DFT results

Compound, Space group, System, Method, Remark, Result
Cu2 Ga1 Mn1 Se4, I-42m, "Si_Ga, 1 of 4 replaced", r²SCAN, -, density of states within about 0.4 eV of the Fermi level 0.338 states/eV per atom; spin polarisation near the Fermi level 62.12 %; net spin moment of the cell 17 μB; largest spin moment on one atom 4.198 μB
Ni1 Rh1 Si2, P4mm, -, optPBE-vdW, -, density of states within about 0.4 eV of the Fermi level 0.391 states/eV per atom
Au3 Cu1 Ga4 Sr2, C222, "Ge_Ga (site 1 of 3), 1 of 12 replaced", PBEsol, -, density of states within about 0.4 eV of the Fermi level 0.429 states/eV per atom
potassium trifluorocuprate(II) (KCuF3), Pm-3m, "neutral V_Cu, supercell size: 40 atoms", rev-vdW-DF2, -, density of states within about 0.4 eV of the Fermi level 0.303 states/eV per atom
Co2 Fe12 Ni1 Pt1, Pmmm, -, HSE06, -, density of states within about 0.4 eV of the Fermi level 0.285 states/eV per atom; spin polarisation near the Fermi level -17.59 %; largest spin moment on one atom 3.181 μB
NbGeAs, P4/nmm, "neutral Nb-on-Ge antisite, 24-atom cell", GAM, -, density of states within about 0.4 eV of the Fermi level 0.400 states/eV per atom
YGe, C2/c, "neutral C interstitial, 32-atom cell", HSE06, -, density of states within about 0.4 eV of the Fermi level 0.450 states/eV per atom
C4 N4 Ta1 Zr7, Pm, "neutral O_i, supercell size: 32 atoms", TM, -, density of states within about 0.4 eV of the Fermi level 0.286 states/eV per atom
Cu3 Sn1, P6_3/mmc, "As_Cu, 1 of 18 replaced", HSE06, -, density of states within about 0.4 eV of the Fermi level 0.222 states/eV per atom
Ta1 W2, I4/mmm, "neutral V_W, supercell size: 27 atoms", optB88-vdW, -, density of states within about 0.4 eV of the Fermi level 0.538 states/eV per atom
Sn1 Ti2, P6_3/mmc, "Sb_Sn, 6.25% Sb doping", TASK, -, density of states within about 0.4 eV of the Fermi level 0.731 states/eV per atom
Si3 Y5, P6_3/mcm, "Hf_Y (8-fold site), 1 of 20 replaced", WC, -, density of states within about 0.4 eV of the Fermi level 0.711 states/eV per atom
Hf4Co2SnSb, P-1, -, PBEsol, -, density of states within about 0.4 eV of the Fermi level 0.759 states/eV per atom; energy of mixing from Hf2CoSn and Hf2CoSb in the P21/m structure 2.252 meV/atom
Hf2 Mg1 Pd9, P4/mmm, "neutral V_Pd (site 3 of 4), supercell size: 24 atoms", HISS, -, density of states within about 0.4 eV of the Fermi level 0.205 states/eV per atom
B3 Eu1 O6, C2/c, "neutral V_B (4-fold site), supercell size: 40 atoms", HSE06, -, density of states within about 0.4 eV of the Fermi level 0.064 states/eV per atom; spin polarisation near the Fermi level 95.28 %; net spin moment of the cell 21 μB; largest spin moment on one atom 5.989 μB
Nb2 Pd1 S6, C2/m, "neutral V_Nb, supercell size: 27 atoms", rVV10, -, density of states within about 0.4 eV of the Fermi level 0.265 states/eV per atom
HfNb3O8, R-3m, "N substituting for O (site 1 of 4), 4.17% N", HSE06, -, density of states within about 0.4 eV of the Fermi level 0.532 states/eV per atom
LiBa3Nb2O9, P-3m1, -, r²SCAN, -, density of states within about 0.4 eV of the Fermi level 0.652 states/eV per atom
Co1 Rh1 Si2 Sr2, P-4m2, "neutral V_Sr, supercell size: 24 atoms", r2SCAN+rVV10, -, density of states within about 0.4 eV of the Fermi level 0.527 states/eV per atom
Bi1 Cu1 Sr1, P4/nmm, -, HSE06, -, density of states within about 0.4 eV of the Fermi level 0.073 states/eV per atom
Ca3Pt6PdB2, C2/m, "Au substituting for Pt, 1 in 18", MS-B86bl, -, density of states within about 0.4 eV of the Fermi level 0.242 states/eV per atom
Ag2 Ba2 Mg1, P4/mbm, -, r²SCAN, -, density of states within about 0.4 eV of the Fermi level 0.699 states/eV per atom
Bi1 Nb1 Sc1, Fmmm, -, r2SCAN+rVV10, -, density of states within about 0.4 eV of the Fermi level 0.698 states/eV per atom
Au3 Pt1, C2/m, "neutral V_Au (site 2 of 3), supercell size: 32 atoms", HSE06, -, density of states within about 0.4 eV of the Fermi level 0.199 states/eV per atom
P1 Rh3 Y1, I4mm, -, HSE06, "doubtful: the average over energy may be far from the value at the Fermi level itself, and can even change the other way", density of states within about 0.4 eV of the Fermi level 0.403 states/eV per atom
P1 Pd1 Sc1, P31m, "Pt_Pd, 1 of 9 replaced", rMS-RPBEl, "doubtful: the average over energy may be far from the value at the Fermi level itself, and can even change the other way", density of states within about 0.4 eV of the Fermi level 0.227 states/eV per atom
dipalladium silicide (Pd2Si), P31m, "Ni_Pd (4-fold site), 1 of 18 replaced", r2SCAN+rVV10, -, density of states within about 0.4 eV of the Fermi level 0.217 states/eV per atom
Ni1 Pd1 Ta1 Te3, -, "neutral Pd_Ni in a sheet, supercell size: 36 atoms", HSE03, doubtful, density of states within about 0.4 eV of the Fermi level 0.280 states/eV per atom
Heusler MnCo2Si, -, "Ga_Si, 1 of 8 replaced", PBEsol, -, density of states within about 0.4 eV of the Fermi level 0.387 states/eV per atom; spin polarisation near the Fermi level 69.23 %; net spin moment of the cell 39 μB; largest spin moment on one atom 2.906 μB
Ir1 O1 Ti3, Cmcm, "Ru_Ir, 1 of 6 replaced", HSE06, -, density of states within about 0.4 eV of the Fermi level 0.431 states/eV per atom
Mo1 Se3 Te1 Ti1, P3m1, "As_Se (site 2 of 3), 1 of 12 replaced", r2SCAN+rVV10, -, density of states within about 0.4 eV of the Fermi level 0.450 states/eV per atom
dihafnium silicide (Hf2Si), I4/mcm, "Ga_Hf, 1 of 16 replaced", OFR2, -, density of states within about 0.4 eV of the Fermi level 0.511 states/eV per atom